Computed values

(110) face of W carrying half a monolayer of O adatoms in threefold hollows with 2×1 periodicity, following adsorptive uptake of 21.2 F per nm², removal of one surface atom as WO2F2(g), cell area 1.13 nm² by r2SCAN+rVV10 (remark: not checked against measurements; a rebuilt layer, which a real surface needn't reach; an upper bound) → ΔE_rem (minimum over sites found, any ligands supplied by the surface) 2.63 eV
alpha-quartz silicon dioxide [P3221], copper interstitial next to tin incorporated on the silicon sublattice (Cu_i–Sn_Si), energetically preferred configuration in each charge state by r2SCAN (remark: the supercell may bias an open shell's anisotropy; not checked against measurements) → ∂E^f/∂ε_biax, (001) plane, tensile ε > 0, q = +2, EF = VBM -86 meV/%, strain derivative of the defect formation energy for uniaxial stress along [100] (tensile strain positive), charge state +2, EF at the VBM, minimum over defect orientations -103 meV/%, maximum strain derivative of the defect formation energy over orientations, uniaxial tension along [100], charge state +2, Fermi level at the VBM 13 meV/%
intermetallic Ru2Al3 [I4/mmm], freestanding [100]-oriented nanowire, 0.75 nm in diameter,, Al6Ru4 per period, 10 atoms in total by PBEsol on rescaled r2SCAN geometries (remark: this method missed its lab check on elements' work functions) → electron work function 4.25 eV
the reaction SiBr2I2* → SiBrI2* + Br* on Si-terminated HfSi(210) (axes b < c < a) by optB88-vdW//rev-vdW-DF2 (remark: the same calculation in rev-vdW-DF2 missed its lab check; an adsorbate has partly split; it probably has a faster way to split) → reaction barrier measured from the adsorbed reactant 0.19 eV